Simulation summary

With HISS + one-dimensional multiphonon theory with HSE06 coupling, we obtain for Cl on C's site next to a vacancy of Si in 4H-SiC (space group P63mc) (on the hexagonal site of C and the quasi-cubic site of Si, net spin 1 μB at charge 0 and 0 μB at charge -1) (remark: from an extrapolated curve; other routes probably dominate; such values missed their lab check badly, and real capture can be far faster) a σp (direct multiphonon, 300 K, q = -1) of 5.2e-23 cm². With r2SCAN + one-dimensional multiphonon theory with HSE06 coupling, we obtain for substitutional Tc on the Al site (Tc_Al) in w-aluminium nitride (total magnetization (μB): 0 for q = 0, 1 for q = -1, metastable minimum for q = -1) (remark: such values missed their lab check badly, and real capture can be far faster) a direct multiphonon electron capture cross-section at 300 K, charge state 0 of 1.6e-17 cm². With HSE06 + one-dimensional multiphonon theory, we obtain for substitutional Co on the Ti site (Co_Ti) in tetragonal strontium titanium oxide (total magnetic moment 4 μB for q = -1 and 3 μB for q = -2) (remark: a real capture probably passes through an excited state; depends on the cell's size; may include a distortion of the host itself; such values missed their lab check badly, and real capture can be far faster) a direct multiphonon electron capture cross-section at 300 K, charge state -1 of 1.8e-16 cm², a direct multiphonon electron capture cross-section at 150 K, charge state -1 of 1.5e-16 cm², a direct multiphonon electron capture cross-section at 450 K, charge state -1 of 2.5e-16 cm², a nonradiative electron capture coefficient at 300 K, direct multiphonon emission, for a center initially in charge state -1 of 2.1e-09 cm³/s and a thermal activation energy of σn near 300 K, electron capture at q = -1 of 0.02 eV. Calculations on a vacancy–F defect pair (V_O–F_O) in α-aluminium oxide (space group R3̄c, No. 167) (total magnetization (μB): 0 for q = +3, 1 for q = +2, metastable minimum for q = +2) with HSE06 + one-dimensional multiphonon theory (remark: the pair isn't bound at some charges; from an extrapolated curve; other routes probably dominate; such values missed their lab check badly, and real capture can be far faster) yield a direct multiphonon electron capture cross-section at 300 K, charge state +3 of 1.3e-21 cm², a direct multiphonon electron capture cross-section at 150 K, charge state +3 of 5e-22 cm², a direct multiphonon electron capture cross-section at 450 K, charge state +3 of 8.4e-21 cm², a nonradiative electron capture coefficient at 300 K, direct multiphonon emission, for a center initially in charge state +3 of 2.5e-14 cm³/s and a thermal activation energy of σn near 300 K, electron capture at q = +3 of 0.09 eV. With r2SCAN + one-dimensional multiphonon theory with HSE06 coupling, we obtain for substitutional Pb on the Zn site (Pb_Zn) in zincite (zinc monoxide) (total magnetic moment 1 μB for q = +1 and 0 μB for q = 0) (remark: other routes probably dominate; depends on where the coupling is taken; such values missed their lab check badly, and real capture can be far faster) a σp (direct multiphonon, 300 K, q = 0) of 1.4e-17 cm². With DD-r2SCAN + one-dimensional multiphonon theory with HSE06 coupling, we obtain for a vacancy–Zr defect pair (V_Ga–Zr_Ga) in beta-gallia (space group C2/m, No. 12) (on a 4-coordinated Ga (⟨Ga–O⟩ = 1.84 Å) and a 6-coordinated Ga (⟨Ga–O⟩ = 2.00 Å), M = 1 μB (q = -1) and 0 μB (q = -2), metastable structure at q = -1, -2) (remark: one charge is never the lowest (negative U); the host also self-traps holes; from an extrapolated curve; other routes probably dominate; such values missed their lab check badly, and real capture can be far faster) a σp (direct multiphonon, 300 K, q = -2) of 5.1e-19 cm². Calculations on Ti on Hf's site next to interstitial H in monoclinic HfO2 (space group P21/c) (net spin 1 μB at charge -2 and 2 μB at charge -3) with r2SCAN + one-dimensional multiphonon theory with HSE06 coupling (remark: the pair isn't bound at some charges; one charge would lose its carrier to a band; such values missed their lab check badly, and real capture can be far faster) yield a direct multiphonon electron capture cross-section at 300 K, charge state -2 of 3.7e-22 cm². With HISS + one-dimensional multiphonon theory with HSE06 coupling, we obtain for F in an interstitial position (Fᵢ) in α-quartz silicon(IV) oxide (total magnetization (μB): 0 for q = +1, 1 for q = 0, metastable minimum for q = +1) (remark: the same atoms are lower as another defect; one vibration describes it poorly; from an extrapolated curve; other routes probably dominate; such values missed their lab check badly, and real capture can be far faster) a direct multiphonon electron capture cross-section at 300 K, charge state +1 of 1.4e-15 cm². With HSE06 + one-dimensional multiphonon theory, we obtain for substitutional Mg on the Ti site (Mg_Ti) in rutile titanium(IV) oxide (total magnetic moment 1 μB for q = -1 and 0 μB for q = -2) (remark: one charge is never the lowest (negative U); depends on the cell's size; other routes probably dominate; such values missed their lab check badly, and real capture can be far faster) a direct multiphonon electron capture cross-section at 300 K, charge state -1 of 1.6e-23 cm², a direct multiphonon electron capture cross-section at 150 K, charge state -1 of 1.6e-24 cm², a direct multiphonon electron capture cross-section at 450 K, charge state -1 of 1.2e-22 cm², a nonradiative electron capture coefficient at 300 K, direct multiphonon emission, for a center initially in charge state -1 of 1.9e-16 cm³/s and a thermal activation energy of σn near 300 K, electron capture at q = -1 of 0.12 eV. Calculations on substitutional C on the O site (C_O) in monoclinic zirconium oxide (3-fold Zr-coordinated O site, mean distance 2.09 Å, total magnetic moment 1 μB for q = +5 and 0 μB for q = +4, metastable configuration for q = +5) with HSE06 + one-dimensional multiphonon theory (remark: it has rearranged away from the named sites; one charge is never the lowest (negative U); one vibration describes it poorly; the host also self-traps holes; the repulsion is overstated; such values missed their lab check badly, and real capture can be far faster) yield a σp (direct multiphonon, 300 K, q = +4) of 2.4e-24 cm², a σp (direct multiphonon, 450 K, q = +4) of 1e-22 cm² and a hole capture coefficient Cp at 300 K by direct multiphonon capture, initial charge state +4 of 1.5e-17 cm³/s. Calculations on a Ni–Se defect pair (Niᵢ–Se_Si) in diamond cubic elemental silicon (space group Fd3̄m, No. 227) (total magnetic moment 0 μB for q = +2 and 1 μB for q = +1) with DD-r2SCAN + one-dimensional multiphonon theory with HSE06 coupling (remark: such values missed their lab check badly, and real capture can be far faster) yield a σp (direct multiphonon, 300 K, q = +1) of 1.5e-24 cm². With r2SCAN + one-dimensional multiphonon theory with HSE06 coupling, we obtain for an O–Hf defect pair (Oᵢ–Hf_Si) in beta-trisilicon tetranitride (space group P6₃/m, No. 176) (total magnetization (μB): 1 for q = -1, 0 for q = -2, metastable minimum for q = -2) (remark: one charge is never the lowest (negative U); such values missed their lab check badly, and real capture can be far faster) a direct multiphonon electron capture cross-section at 300 K, charge state -1 of 3.2e-23 cm².